Calculated properties

## Sn8Si7C (P1)
rSCAN results
density of electronic states g(E) within roughly 0.4 eV on either side of the Fermi level: 0.121 states/eV per atom